formula & symmetry & case & method & remark & result \\
\hline
KAlSnO$_{4}$ & I-4 & - & SevenNet-0+D3(BJ) (machine-learned potential) & - & softest optical mode frequency at q = 0 (negative if unstable) 91.01 cm⁻¹ \\
PtN$_{2}$O$_{2}$ & R-3m & - & BEEF-vdW & without LO-TO splitting & ω$_{max}$(Γ) 2438 cm⁻¹ \\
SrZn$_{2}$PtGe & I4mm & on the lattice of SrMg2PtGe & DFT (LDA) & - & density of states within about 0.2 eV of the Fermi energy 0.498 states/eV per atom \\
CuAgB$_{2}$S$_{4}$ & I-4 & +2.4% biaxial strain in the (100) plane & r2SCAN+D4 & - & cell volume per atom 15.3 Å³/atom \\
Ti$_{2}$CSb & R-3m & - & PET-OMat-S (machine-learned potential) & - & G$_{H}$ 49.74 GPa; Young's modulus (Voigt–Reuss–Hill average) 131.7 GPa; C11 203.3 GPa; C12 102.6 GPa; C13 70.17 GPa; C33 226.6 GPa \\
AuAlI$_{4}$ & I-4 & - & DFT-HSE06 & without LO-TO splitting & ω$_{max}$(Γ) 330 cm⁻¹ \\
B4P2AsSb & R3m & - & PET-MAD-S 1.6 (machine-learned potential) & without LO-TO splitting & ω$_{max}$(Γ) 817 cm⁻¹ \\
MgHgPb$_{2}$P$_{4}$ & I-4 & - & DFT-HSE06 & - & harmonic mean of the directional hole effective masses 0.076 mₑ \\
omega-phase niobium metal & - & +1.5% uniaxial strain along [1-100] & DFT-r2SCAN & without LO-TO splitting & ω$_{max}$(Γ) 196 cm⁻¹ \\
Cr$_{3}$N & P6$_{3}$22 & -4.5% biaxial strain in the (0001) plane, other dimensions held & DFT-PBEsol & without LO-TO splitting & ω$_{max}$(Γ) 821 cm⁻¹ \\
Ni$_{5}$SiAs & P4/mmm & -1% uniaxial strain along [001] & DFT-r2SCAN & without LO-TO splitting & ω$_{max}$(Γ) 331 cm⁻¹ \\
Sr4SeS3 & Pm-3m & - & DFT-PBEsol & - & static relative permittivity 11.8 \\
Bi$_{2}$ScAlO$_{6}$ & R3 & +1.5% biaxial strain in the (0001) plane & r2SCAN+D3(BJ) & - & static relative permittivity 43.4 \\
MgSc$_{2}$GeO$_{6}$ & R3 & - & DFT-r2SCAN & - & static relative permittivity 14.6 \\
NaSnP & P3m1 & - & RPA@r2SCAN & - & heat of formation -0.40 eV/atom \\
Rb$_{2}$GeClBr$_{3}$ & Immm & - & BEEF-vdW & - & cell volume per atom 37.5 Å³/atom \\